formula, system, method, remark, E(pre-reaction complex) − E(surface) − E(gas-phase reactant) [eV]
"hydroxylated monoclinic HfO2(-111), with 2.3 terminal OH, 2.3 bridging OH and 2.3 H2O per nm²", "reaction O-H* + Hf(NMe2)4 → O-Hf(NMe2)3* + HNMe2 (first ligand exchange), A_cell = 1.31 nm²", RPBE//r2SCAN+rVV10, not checked against measurements; includes a rearrangement of the surface, 2.58